With DFT-r2SCAN, we obtain for ordered Hf0.5Zr0.5Ag in #99 a density of states at the Fermi level with spin-orbit coupling of 0.54 per eV per atom.
With r²SCAN+rVV10, we obtain for Cs4Ce3USe8 in #166 a number of 5p electrons per cesium atom in filled states of 6.0, a cesium 5p band centre (filled states only, valence band top at zero) of -9.93 eV, a number of 5d electrons per cerium atom in filled states of 1.7, a number of 4f electrons per cerium atom in filled states of 1.2, a cerium 4f band centre (filled states only, valence band top at zero) of -0.69 eV and a number of 6d electrons per uranium atom in filled states of 1.9.
With r²SCAN+rVV10 shifted to the HSE06 gap, we obtain for K2CaNpTe4 in #10 a n(0) of 2.53, a high-frequency dielectric constant ε_∞ of 6.38, an index of refraction at 589 nm of 2.69, a long-wavelength birefringence of 0.268, a double refraction for 589 nm light of 0.424 and an absorption threshold for vertical transitions at α = 1 μm⁻¹ of 1.58 eV.
With r²SCAN shifted to the HSE06 gap+SOC, we obtain for BiTiTaO6 in #163 an absorption threshold for vertical transitions at α = 1 μm⁻¹ of 3.05 eV, a calculated optical absorption onset relative to E_g of 0.34 eV, an absorption threshold for vertical transitions at α = 10 μm⁻¹ of 3.90 eV, an absorption coefficient at 589 nm from direct transitions of 0.00 per μm and an ideal solar cell efficiency for a 0.5 μm thick absorber with direct absorption only of 3.9 %.